Computed values

- Bi2Sb2S3Te3, neutral Bi vacancy in a sheet, 20-atom cell: r²SCAN (remark: doubtful) work function 5.51 eV
- Ge6Ta2Ti, (001) slab, ~14 Å thick ({0001} of the parent hexagonal lattice), outermost Ta replaced by Zr: HSE work function 3.53 eV
- (001)-oriented Mo4V surface (space group No. 12), film thickness 10.7 Å: HSE03 work function 3.88 eV
- (010)-oriented GeMnZr surface (space group No. 62), film thickness 5.6 Å: SCAN+rVV10 (remark: doubtful) work function 4.22 eV
- Sc5Se4Si, (100) slab, ~9 Å thick ({310} of the parent cubic lattice), outermost Se replaced by S: SG4 work function 2.95 eV
- (110)-oriented GaMn2Mo surface (space group No. 123), film thickness 4.2 Å: GGA-PBEsol (remark: doubtful) work function 4.82 eV
- (110)-oriented C2HfNTi2 surface (space group No. 107), film thickness 6.6 Å: MS-PBEl work function 3.29 eV
- (10-10)-oriented HfMgN2 surface (space group No. 166), film thickness 4.6 Å: GAM (remark: doubtful) work function 3.51 eV